Q: What does r2SCAN meta-GGA give for a neutral Al-on-Cu antisite ($\mathrm{Al_{Cu}}$) in TiCuAl$_{4}$ (I4/mmm, No. 139) (relative to the pure elements, supercell of 24 atoms)?
A: The energy of formation is -0.71 eV.

Q: What does DFT (PBEsol) give for YCuS2 (P3m1) (remark: without LO-TO splitting)?
A: The highest phonon wavenumber at q = 0 (without LO–TO splitting) is 345 1/cm.